First-principles data

* CoFe₂ (P3̄m1, trigonal): LDA magnetization M 2.2 μB/atom
* AsTiZr (I4/mmm, tetragonal): HSE06 N(E) within ~0.4 eV of EF 0.424 states/eV per atom